W native oxide (a-WO$_3$ model, OH coverage 4.1 nm⁻²) versus a-SiO$_2$ (OH coverage 4.1 nm⁻²), initial uptake of Mo(C6H6)2 with no inhibitor, precursor at 10 Pa | transition-state theory on r2SCAN+rVV10 (no better than guessing on published processes) (remark: this method missed its lab check on sticking probabilities; first steps on ideal surfaces, not a film's selectivity; one patch of a glass that a learned potential made; the limits are for a further step that takes 1 s or no time; the slab has a lower form; this approach missed its lab check on selectivity; uptake on SiO2 may be too low; uptake on oxidised W is rough) | lower limit of log10 of the uptake rate on oxidised W over that on SiO$_2$ at 150 °C 1.6 | lower limit of log10 of the uptake rate on oxidised W over that on SiO$_2$ at 250 °C 1.4 | lower limit of log10 of the uptake rate on oxidised W over that on SiO$_2$ at 350 °C 1.2 | upper limit of log10 of the uptake rate on oxidised W over that on SiO$_2$ at 150 °C 7.3 | upper limit of log10 of the uptake rate on oxidised W over that on SiO$_2$ at 250 °C 9.4 | upper limit of log10 of the uptake rate on oxidised W over that on SiO$_2$ at 350 °C 7.6